First-principles data

When scandium tin indium carbide (ScSnInC$_2$) in P-4m2 is calculated with PET-OMAD-S (machine-learned potential) (remark: without LO-TO splitting), the highest-frequency Γ mode without LO–TO splitting is 463 cm⁻¹.
We ran DFT-PBEsol on barium zirconium hafnium oxide (Ba$_2$ZrHfO$_6$) in P4/mmm and found that its volume per atom is 14.4 Å^3/atom.
When calcium carbide-II is calculated with DFT-r2SCAN, the smallest separation between any calcium atom and another atom is 2.571 Å.
We ran DFT (LDA) on ZrGeSiS$_6$ in P2 (remark: doubtful) and found that its hole effective mass (harmonic mean over directions) is 1.200 m_0.